Simulation summary

Task: estimate the r²SCAN+rVV10 on rev-vdW-DF2 geometries result for an ordered monolayer of the carboxylic acid C13H23F3O2 (R-COOH → RCOO* + ½ H2, R = 12,12,12-trifluorododecyl) on pristine (111) facet of Ni (molecules packed at 4.81 per nm², 1 to a cell) (remark: not checked against measurements).
Answer: average reaction energy per adsorbate (uncoated surface and gas as reference, negative = favourable) -2.12 eV and work function of the bare surface 5.02 eV

Q: What does r²SCAN+rVV10 on rev-vdW-DF2 geometries give for an ordered monolayer of the sulfonic acid C10H5F17O3S (R-SO3H → RSO3* + ½ H2, R = 1H,1H,2H,2H-perfluorodecyl) on bare Ta(110) (2.61 molecules per nm², 1 per cell) (remark: not checked against measurements)?
A: The average reaction energy per adsorbate (uncoated surface and gas as reference, negative = favourable) is -3.55 eV and the work function of the bare surface is 5.02 eV.

Q: What does BEEF-vdW on rev-vdW-DF2 geometries give for an ordered monolayer of the alkyne C8H6 (R-C≡CH → RCC* + ½ H2, R = phenyl) on clean NiAl(110) surface (molecules packed at 3.46 per nm², 2 to a cell) (remark: not checked against measurements)?
A: The average reaction energy per adsorbate (uncoated surface and gas as reference, negative = favourable) is -0.99 eV and the work function of the bare surface is 4.91 eV.

Q: What does r²SCAN+rVV10 on rev-vdW-DF2 geometries give for an ordered monolayer of the amine C8H19N (R-NH2 → RNH2*, R = octyl) on clean monoclinic ZrO<sub>2</sub>(001) (molecules packed at 3.73 per nm², 1 to a cell) (remark: not checked against measurements; the surface may rebuild to a lower form)?
A: The average reaction energy per adsorbate (uncoated surface and gas as reference, negative = favourable) is -2.15 eV.

Q: What does BEEF-vdW on rev-vdW-DF2 geometries give for an ordered monolayer of the amine C10H6F17N (R-NH2 → RNH2*, R = 1H,1H,2H,2H-perfluorodecyl) on clean AlN(10-10) surface (molecules packed at 2.16 per nm², 1 to a cell) (remark: not checked against measurements; protons moved, so the layer isn't quite the equation's product)?
A: The average reaction energy per adsorbate (uncoated surface and gas as reference, negative = favourable) is -3.08 eV.

Task: estimate the r²SCAN+rVV10 on rev-vdW-DF2 geometries result for an ordered monolayer of the carboxylic acid C11H5F17O2 (R-COOH → RCOO* + ½ H2, R = 1H,1H,2H,2H-perfluorodecyl) on bare Au(111) (2.75 molecules per nm², 1 per cell) (remark: not checked against measurements; without the herringbone reconstruction).
Answer: average reaction energy per adsorbate (uncoated surface and gas as reference, negative = favourable) -0.60 eV and work function of the bare surface 5.28 eV

Task: estimate the r²SCAN+rVV10 on rev-vdW-DF2 geometries result for an ordered monolayer of the amine C18H39N (R-NH2 → RNH2*, R = octadecyl) on bare Ti(0001) (3.85 molecules per nm², 2 per cell) (remark: not checked against measurements; r2SCAN+rVV10's magnetism here may be an artefact; without spin, though the layer may be magnetic).
Answer: average reaction energy per adsorbate (uncoated surface and gas as reference, negative = favourable) -2.78 eV

Task: estimate the optB88-vdW on rev-vdW-DF2 geometries result for an ordered monolayer of the carboxylic acid C7H6O2 (R-COOH → RCOO* + H*, R = phenyl, H* on a surface anion) on clean GaN(10-10) surface (molecules packed at 4.06 per nm², 2 to a cell) (remark: not checked against measurements).
Answer: average reaction energy per adsorbate (uncoated surface and gas as reference, negative = favourable) -3.68 eV

Task: estimate the r²SCAN+rVV10 on rev-vdW-DF2 geometries result for an ordered monolayer of the aminosilane C10H16F9NSi (O-H* + R-SiMe2(NMe2) → O-SiMe2R* + HNMe2, R = 1H,1H,2H,2H-perfluorohexyl) on 4H-SiC(0001), with one OH on each top Si atom (molecules packed at 3.05 per nm², 1 to a cell) (remark: not checked against measurements; on the hexagonally stacked one of this polytype's two terraces).
Answer: average reaction energy per adsorbate (uncoated surface and gas as reference, negative = favourable) -0.67 eV

Q: What does optB88-vdW on rev-vdW-DF2 geometries give for an ordered monolayer of the phosphonic acid C6H7O3P (R-PO(OH)2 → RPO3H* + H*, R = phenyl, H* on a surface anion) on bare La<sub>2</sub>O<sub>3</sub>(0001) in its hexagonal polymorph (molecules packed at 4.99 per nm², 2 to a cell) (remark: not checked against measurements; protons moved, so the layer isn't quite the equation's product; includes a rearrangement of the surface)?
A: The average reaction energy per adsorbate (uncoated surface and gas as reference, negative = favourable) is -3.12 eV.

Task: estimate the BEEF-vdW on rev-vdW-DF2 geometries result for an ordered monolayer of the silanetriol C4H12O3Si (O-H* + R-Si(OH)3 → O-Si(OH)2R* + H2O, R = butyl) on hydroxylated wurtzite ZnO(0001), with 5.6 bridging OH per nm² (molecules packed at 3.7 per nm², 2 to a cell) (remark: not checked against measurements; the polar slab has an unscreened field; the silanes aren't cross-linked; protons moved, so the layer isn't quite the equation's product; includes a rearrangement of the surface).
Answer: average reaction energy per adsorbate (uncoated surface and gas as reference, negative = favourable) -1.34 eV

Q: What does rev-vdW-DF2 give for an ordered monolayer of the phosphonic acid C8H19O3P (R-PO(OH)2 → RPO3H* + ½ H2, R = octyl) on clean TiC(100) surface (molecules packed at 3.57 per nm², 1 to a cell) (remark: not checked against measurements)?
A: The average reaction energy per adsorbate (uncoated surface and gas as reference, negative = favourable) is -2.39 eV, the monolayer formation energy per unit area from the uncoated surface and the gas (negative if favourable) is -8.5 eV/nm² and the work function of the bare surface is 4.72 eV.

Q: What does BEEF-vdW on rev-vdW-DF2 geometries give for an ordered monolayer of the thiol C6H5F9S (R-SH → RS* + ½ H2, R = 1H,1H,2H,2H-perfluorohexyl) on pristine (111) facet of Al (molecules packed at 3.63 per nm², 1 to a cell) (remark: not checked against measurements; a thicker slab binds a little more weakly)?
A: The average reaction energy per adsorbate (uncoated surface and gas as reference, negative = favourable) is -1.55 eV.

Task: estimate the r²SCAN+rVV10 on rev-vdW-DF2 geometries result for an ordered monolayer of the thiol C12H26S (R-SH → RS* + H*, R = dodecyl, H* on a surface anion) on bare RuO2(110) (2.55 molecules per nm², 1 per cell) (remark: not checked against measurements; r2SCAN+rVV10's magnetism here may be an artefact; without spin, though the layer may be magnetic).
Answer: average reaction energy per adsorbate (uncoated surface and gas as reference, negative = favourable) -3.43 eV

Task: estimate the rev-vdW-DF2 result for an ordered monolayer of the carboxylic acid C13H26O2 (R-COOH → RCOO* + H*, R = dodecyl, H* on a surface anion) on unpassivated (110) face of rutile-structured SnO<sub>2</sub> (molecules packed at 3.11 per nm², 2 to a cell) (remark: not checked against measurements; sensitive to the slab's thickness).
Answer: average reaction energy per adsorbate (uncoated surface and gas as reference, negative = favourable) -3.23 eV and monolayer formation energy per unit area from the uncoated surface and the gas (negative if favourable) -10.0 eV/nm²

Task: estimate the optB88-vdW on rev-vdW-DF2 geometries result for an ordered monolayer of the phosphonic acid C4H11O3P (R-PO(OH)2 → RPO3H* + ½ H2, R = butyl) on bare (0001) surface of θ-TaN ending in an Ta layer (molecules packed at 3.84 per nm², 2 to a cell) (remark: not checked against measurements; the uncoated surface has a lower, rebuilt form; a head's P has sunk onto the metal, so it's no plain phosphonate; a proton has passed between the heads, so the equation gives their average form).
Answer: average reaction energy per adsorbate (uncoated surface and gas as reference, negative = favourable) -3.80 eV

Q: What does r²SCAN+rVV10 on rev-vdW-DF2 geometries give for an ordered monolayer of the phosphonic acid C6H2F5O3P (R-PO(OH)2 → RPO3H* + H*, R = pentafluorophenyl, H* on a surface anion) on bare α-Al2O3(0001) (2.56 molecules per nm², 1 per cell) (remark: not checked against measurements; protons moved, so the layer isn't quite the equation's product; includes a rearrangement of the surface)?
A: The average reaction energy per adsorbate (uncoated surface and gas as reference, negative = favourable) is -5.00 eV.

Task: estimate the rev-vdW-DF2 result for an ordered monolayer of the phosphonic acid C7H9O3P (R-PO(OH)2 → RPO3H* + ½ H2, R = benzyl) on pristine (111) facet of Ir (molecules packed at 3.93 per nm², 2 to a cell) (remark: not checked against measurements; a thicker slab probably binds a little more strongly).
Answer: average reaction energy per adsorbate (uncoated surface and gas as reference, negative = favourable) -1.66 eV and monolayer formation energy per unit area from the uncoated surface and the gas (negative if favourable) -6.5 eV/nm²

Q: What does optB88-vdW on rev-vdW-DF2 geometries give for an ordered monolayer of the carboxylic acid C8H8O2 (R-COOH → RCOO* + ½ H2, R = benzyl) on pristine (111) facet of Cu (molecules packed at 5.21 per nm², 2 to a cell) (remark: not checked against measurements)?
A: The average reaction energy per adsorbate (uncoated surface and gas as reference, negative = favourable) is -0.94 eV.

Task: estimate the optB88-vdW on rev-vdW-DF2 geometries result for an ordered monolayer of the alkene C8H7F9 (Si-H* + R-CH=CH2 → Si-CH2CH2R*, R = 1H,1H,2H,2H-perfluorohexyl) on Si(111) with every atop Si site capped by one H atom (molecules packed at 3.13 per nm², 2 to a cell) (remark: not checked against measurements).
Answer: average reaction energy per adsorbate (uncoated surface and gas as reference, negative = favourable) -2.10 eV

Q: What does rev-vdW-DF2 give for an ordered monolayer of the carboxylic acid C12H24O3 (R-COOH → RCOO* + H*, R = 11-hydroxyundecyl, H* on a surface anion) on unpassivated (110) face of rutile-structured TiO<sub>2</sub> (molecules packed at 2.61 per nm², 1 to a cell) (remark: not checked against measurements; sensitive to the slab's thickness)?
A: The average reaction energy per adsorbate (uncoated surface and gas as reference, negative = favourable) is -2.57 eV and the monolayer formation energy per unit area from the uncoated surface and the gas (negative if favourable) is -6.7 eV/nm².

Q: What does rev-vdW-DF2 give for an ordered monolayer of the thiol C12H26S (R-SH → RS* + H*, R = dodecyl, H* on a surface anion) on pristine (010) surface of β-Ga<sub>2</sub>O<sub>3</sub> (molecules packed at 1.46 per nm², 1 to a cell) (remark: not checked against measurements; the uncoated surface has a lower, rebuilt form)?
A: The average reaction energy per adsorbate (uncoated surface and gas as reference, negative = favourable) is -3.69 eV and the monolayer formation energy per unit area from the uncoated surface and the gas (negative if favourable) is -5.4 eV/nm².

Q: What does r²SCAN+rVV10 on rev-vdW-DF2 geometries give for an ordered monolayer of the thiol C6H6S (R-SH → RS* + ½ H2, R = phenyl) on pristine (110) facet of Nb (molecules packed at 4.34 per nm², 2 to a cell) (remark: not checked against measurements)?
A: The average reaction energy per adsorbate (uncoated surface and gas as reference, negative = favourable) is -3.33 eV and the work function of the bare surface is 4.67 eV.

Q: What does r²SCAN+rVV10 on rev-vdW-DF2 geometries give for an ordered monolayer of the alkyne C8H6 (R-C≡CH → RCC* + ½ H2, R = phenyl) on pristine (111) facet of Rh (molecules packed at 4.02 per nm², 2 to a cell) (remark: not checked against measurements)?
A: The average reaction energy per adsorbate (uncoated surface and gas as reference, negative = favourable) is -2.66 eV and the work function of the bare surface is 5.25 eV.

Task: estimate the rev-vdW-DF2 result for an ordered monolayer of the aminosilane C15H36N2Si (O-H* + R-SiMe2(NMe2) → O-SiMe2R* + HNMe2, R = 11-aminoundecyl) on α-quartz SiO<sub>2</sub>(0001) surface with a geminal silanol density of 9.7 nm⁻² (molecules packed at 1.95 per nm², 2 to a cell) (remark: not checked against measurements).
Answer: average reaction energy per adsorbate (uncoated surface and gas as reference, negative = favourable) -1.26 eV and monolayer formation energy per unit area from the uncoated surface and the gas (negative if favourable) -2.5 eV/nm²

Task: estimate the optB88-vdW on rev-vdW-DF2 geometries result for an ordered monolayer of the phosphonic acid C6H7O3P (R-PO(OH)2 → RPO3H* + H*, R = phenyl, H* on a surface anion) on clean MgO(100) surface (molecules packed at 4.55 per nm², 2 to a cell) (remark: not checked against measurements; protons moved, so the layer isn't quite the equation's product; the molecules pull a cation off the surface, and may etch it).
Answer: average reaction energy per adsorbate (uncoated surface and gas as reference, negative = favourable) -3.20 eV

Task: estimate the r²SCAN+rVV10 on rev-vdW-DF2 geometries result for an ordered monolayer of the phosphonic acid C6H6F9O3P (R-PO(OH)2 → RPO3H* + ½ H2, R = 1H,1H,2H,2H-perfluorohexyl) on bare Ag(111) (3.47 molecules per nm², 1 per cell) (remark: not checked against measurements).
Answer: average reaction energy per adsorbate (uncoated surface and gas as reference, negative = favourable) -1.85 eV and work function of the bare surface 4.57 eV

Q: What does rev-vdW-DF2 give for an ordered monolayer of the amine C8H19N (R-NH2 → RNH2*, R = octyl) on bare WC(0001), ending in W (5.47 molecules per nm², 2 per cell) (remark: not checked against measurements)?
A: The average reaction energy per adsorbate (uncoated surface and gas as reference, negative = favourable) is -1.60 eV, the monolayer formation energy per unit area from the uncoated surface and the gas (negative if favourable) is -8.7 eV/nm² and the work function of the bare surface is 5.11 eV.

Task: estimate the r²SCAN+rVV10 on rev-vdW-DF2 geometries result for an ordered monolayer of the carboxylic acid C9H18O2 (R-COOH → RCOO* + H*, R = octyl, H* on a surface anion) on bare tetragonal SrTiO3(001), SrO-ended (molecules packed at 3.3 per nm², 1 to a cell) (remark: not checked against measurements).
Answer: average reaction energy per adsorbate (uncoated surface and gas as reference, negative = favourable) -3.03 eV

Task: estimate the optB88-vdW on rev-vdW-DF2 geometries result for an ordered monolayer of C6H6O (R-OH → RO* + ½ H2, R = phenyl) on bare Ru(0001) (3.97 molecules per nm², 2 per cell) (remark: not checked against measurements; a ring has leant over, and binds through its carbons).
Answer: average reaction energy per adsorbate (uncoated surface and gas as reference, negative = favourable) -1.62 eV

Task: estimate the r²SCAN+rVV10 on rev-vdW-DF2 geometries result for an ordered monolayer of the carboxylic acid C7HF5O2 (R-COOH → RCOO* + ½ H2, R = pentafluorophenyl) on clean TiN(100) surface (molecules packed at 3.2 per nm², 2 to a cell) (remark: not checked against measurements).
Answer: average reaction energy per adsorbate (uncoated surface and gas as reference, negative = favourable) -3.03 eV and work function of the bare surface 2.79 eV

Q: What does optB88-vdW on rev-vdW-DF2 geometries give for an ordered monolayer of the carboxylic acid C7H6O2 (R-COOH → RCOO* + ½ H2, R = phenyl) on bare tetragonal W2N(001), of the β-Mo2N type (3.64 molecules per nm², 2 per cell) (remark: not checked against measurements; the uncoated surface has a lower, rebuilt form; a carboxylate has bent over, and binds through its carbon too; a ring has leant over, and binds through its carbons)?
A: The average reaction energy per adsorbate (uncoated surface and gas as reference, negative = favourable) is -3.37 eV.